{"formula": "BiMgBaF", "sg": "P4/nmm", "case": "(100) face, d_slab = 9.3 Å", "xc": "PBEsol+D3", "remark": "doubtful: it includes the strain energy of another functional's geometry", "surface energy per unit area [J m⁻²]": 0.82}
{"formula": "CuYSTe", "sg": "P21/c", "case": "(010) face, d_slab = 11.0 Å", "xc": "vdW-DF", "remark": "doubtful: it includes the strain energy of another functional's geometry", "surface energy per unit area [J m⁻²]": 0.77}
{"formula": "Ni8PtCo4", "sg": "C2/m", "case": "(001) face, d_slab = 10.2 Å", "xc": "EAM (force field)", "surface energy per unit area [J m⁻²]": 2.27}
{"formula": "ordered InP0.4As0.6", "sg": "I-4m2", "case": "(100) face, d_slab = 4.2 Å", "xc": "LDA", "remark": "doubtful: it includes the strain energy of another functional's geometry", "surface energy per unit area [J m⁻²]": 0.57}
{"formula": "InSc2Y3N6", "sg": "C2/m", "case": "(100) face, d_slab = 5.0 Å", "xc": "PET-OMat-S (machine-learned potential)", "surface energy per unit area [J m⁻²]": 2.55}
{"formula": "ScRuIn", "sg": "I4mm", "case": "(110) surface, 7.1 Å film", "xc": "PBEsol", "surface energy per unit area [J m⁻²]": 1.59}
{"formula": "Zn2NiFe", "sg": "P4/mmm", "case": "(110) face, d_slab = 7.4 Å", "xc": "r²SCAN+rVV10", "surface energy per unit area [J m⁻²]": 2.09}
{"formula": "Au2InSb", "sg": "Pmmn", "case": "(100) face, d_slab = 4.4 Å", "xc": "LDA", "remark": "doubtful: it includes the strain energy of another functional's geometry", "surface energy per unit area [J m⁻²]": 0.97}
{"formula": "InNbO4", "sg": "C2/m", "case": "(001) surface, 13.3 Å film", "xc": "HSE06", "surface energy per unit area [J m⁻²]": 0.89}
{"formula": "Zn2Ni3Zr", "sg": "P-3m1", "case": "(10-10) face, d_slab = 3.6 Å", "xc": "r2SCAN", "surface energy per unit area [J m⁻²]": 1.85}
{"formula": "SnNi6Te2", "sg": "I4mm", "case": "(100) face, d_slab = 3.7 Å", "xc": "HSE12s", "remark": "doubtful: it includes the strain energy of another functional's geometry", "surface energy per unit area [J m⁻²]": 1.19}
{"formula": "TlLi2Cl3", "sg": "Immm", "case": "(010) face, d_slab = 7.7 Å", "xc": "mBEEF", "remark": "doubtful: it includes the strain energy of another functional's geometry", "surface energy per unit area [J m⁻²]": 0.15}
{"formula": "GaAs", "sg": "P42/mnm", "case": "(100) face, d_slab = 6.9 Å", "lab value": "GaAs (F-43m): surface energy 0.87 J/m² ((110) face, fracture energy, fracture experiments)", "xc": "SCAN+rVV10", "remark": "doubtful: it includes the strain energy of another functional's geometry", "surface energy per unit area [J m⁻²]": 0.55}
{"formula": "ZrYGe", "sg": "P4/nmm", "case": "(100) face, d_slab = 12.4 Å", "xc": "HSE12s", "remark": "doubtful: it includes the strain energy of another functional's geometry", "surface energy per unit area [J m⁻²]": 1.60}
{"formula": "SnPdAu2", "sg": "I-4m2", "case": "(100) face, d_slab = 8.2 Å", "xc": "HSE06", "remark": "doubtful: it includes the strain energy of another functional's geometry", "surface energy per unit area [J m⁻²]": 0.94}
{"formula": "SrGeV2O8", "sg": "C2/m", "case": "(110) face, d_slab = 9.2 Å", "xc": "BLYP", "remark": "doubtful: it includes the strain energy of another functional's geometry", "surface energy per unit area [J m⁻²]": 0.66}
{"formula": "GdS2", "sg": "P21/c", "case": "(001) surface, 7.8 Å film", "xc": "PET-OMat-S+D3(BJ) (machine-learned potential)", "surface energy per unit area [J m⁻²]": 1.00}
{"formula": "Zn2Ca3Sr4", "sg": "C2/m", "case": "(010) face, d_slab = 6.3 Å", "xc": "r2SCAN", "surface energy per unit area [J m⁻²]": 0.50}
{"formula": "Nb3CN2", "sg": "P21", "case": "(110) face, d_slab = 8.8 Å", "xc": "PBEsol", "surface energy per unit area [J m⁻²]": 3.10}
{"formula": "Cs2TeI4", "sg": "I4/mmm", "case": "(101) face, d_slab = 6.4 Å", "xc": "PBEsol", "surface energy per unit area [J m⁻²]": 0.06}
{"formula": "Fe3RuTi4", "sg": "P4/mmm", "case": "(110) face, d_slab = 8.4 Å", "xc": "r²SCAN+rVV10", "surface energy per unit area [J m⁻²]": 3.17}
{"formula": "Rb2AgNbSe4", "sg": "Fddd", "case": "(100) surface, 4.5 Å film", "xc": "PET-OMat-S (machine-learned potential)", "surface energy per unit area [J m⁻²]": 0.70}
{"formula": "ordered Mg0.4Cd0.6Te", "sg": "I-4m2", "case": "(100) face, d_slab = 6.9 Å", "xc": "PBEsol+D3(BJ)", "remark": "doubtful: it includes the strain energy of another functional's geometry", "surface energy per unit area [J m⁻²]": 0.56}
{"formula": "Al3PAs2", "sg": "P63mc", "case": "(10-10) face, d_slab = 10.3 Å", "xc": "HSE06", "surface energy per unit area [J m⁻²]": 0.76}
{"formula": "PdIr4Nb5", "sg": "P4/mmm", "case": "(101) face, d_slab = 8.4 Å", "xc": "SOGGA", "remark": "doubtful: it includes the strain energy of another functional's geometry", "surface energy per unit area [J m⁻²]": 3.09}
{"formula": "Sc3NiZn2", "sg": "Cmmm", "case": "(010) surface, 13.7 Å film", "xc": "PET-OMat-S (machine-learned potential)", "surface energy per unit area [J m⁻²]": 1.21}
{"formula": "Ag2Au", "sg": "Immm", "case": "(100) face, d_slab = 10.0 Å", "xc": "WC", "remark": "doubtful: it includes the strain energy of another functional's geometry", "surface energy per unit area [J m⁻²]": 1.18}
{"formula": "CdMg2N2", "sg": "I4/mmm", "case": "(110) face, d_slab = 4.4 Å", "xc": "r2SCAN", "surface energy per unit area [J m⁻²]": 0.69}
{"formula": "NiRh", "sg": "I41/amd", "case": "(100) face, d_slab = 9.0 Å", "xc": "HSE06", "remark": "doubtful: it includes the strain energy of another functional's geometry", "surface energy per unit area [J m⁻²]": 2.53}
{"formula": "Ag4Pt7", "sg": "C2/m", "case": "(100) face, d_slab = 8.9 Å", "xc": "PBEsol", "surface energy per unit area [J m⁻²]": 1.57}
{"formula": "CoRh", "sg": "I41/amd", "case": "(101) face, d_slab = 13.0 Å", "xc": "BLYP", "remark": "doubtful: it includes the strain energy of another functional's geometry", "surface energy per unit area [J m⁻²]": 1.85}
{"formula": "LaSb", "sg": "P4/mmm", "case": "(110) surface, 11.7 Å film", "xc": "optB86b-vdW", "surface energy per unit area [J m⁻²]": 0.87}